DFT results

According to DFT-PBE, L12 NaPb₃ has a net magnetic moment μ of 0.0 μB per atom.
According to r2SCAN+rVV10, Ag2HgSe2 [P-3m1] has a formation enthalpy of -0.1 eV per atom.
At the DFT-PBE level, Rb₂AuP [Cmcm] shows an atomic volume of 33 Å^3/atom.
According to DFT-PBE, huntite-type lanthanum iron borate has a crystallographic density D_x of 4.25 g/cm^3, a signed distance to the hull of all other phases (positive above) of 67 meV/atom and a cohesive energy E_c of 6.17 eV per atom.
At the DFT-r2SCAN level, Cs₂KCd₃P₃ [P6̄2m] (temperature: 300) shows a κ_L along the highest-κ direction at 300 K (r2SCAN, BTE) of 1.02 W/(m·K), a smallest principal value of the lattice thermal conductivity tensor at 300 K from the Boltzmann transport equation with r²SCAN of 0.57 W/(m·K), a ratio of largest to smallest principal lattice thermal conductivity at 300 K from the phonon Boltzmann equation at the r²SCAN level of 1.78, a direction-averaged phonon thermal conductivity of the isotopically pure crystal at 300 K from the Boltzmann transport equation with r2SCAN of 0.87 W/(m·K), an average phonon linewidth-to-frequency ratio at 300 K from the Boltzmann transport equation with r2SCAN of 4.2 % and a wave-like tunneling fraction of the lattice thermal conductivity at 300 K from the Boltzmann transport equation with r2SCAN of 15 %.
At the r2SCAN+rVV10 level, AgAuI₂ [I4̄2d] shows a formation enthalpy of 0.0 eV per atom.
According to DFT-PBE, CaPtIn [Pnma] has a formation enthalpy of -0.8 eV per atom.
At the DFT-r2SCAN level, TiGa4 [Cmcm] shows a net magnetic moment μ of 0.0 μB per atom.
At the rev-vdW-DF2 level, Zr₂Be₂Te [R3̄m] shows a net magnetic moment μ of 0.0 μB per atom.
According to DFT-PBE, CsInTe₂ [C2/c] has a crystallographic density D_x of 4.39 g/cm^3 and a cohesive energy E_c of 2.70 eV per atom.
According to r2SCAN+rVV10, KZnAl₂As₃ [P4₂/mmc] has a crystallographic density D_x of 3.72 g/cm^3, a signed distance to the hull of all other phases (positive above) of 84 meV/atom and a cohesive energy E_c of 3.27 eV per atom.
According to DD-r2SCANH with spin-orbit coupling, Rb₃AlO₃ [C2/m] has an E_g^dir − E_g (DD-r2SCANH) of 0.00 eV.
According to DFT-r2SCAN, Ca2Ir2Ge [Immm] has an atomic volume of 20 Å^3/atom.
At the r2SCAN+U level, LaCeSc₂O₆ [Pmc2₁] shows a net magnetic moment μ of 0.0 μB per atom.
According to DFT-r2SCAN, U₃MnSb₅ [P6₃/mcm] has a computed VBM–CBM gap of 0.0 eV.
According to r2SCAN+rVV10, Cs₂PdSe₄ [I4̄2d] has an atomic volume of 33 Å^3/atom.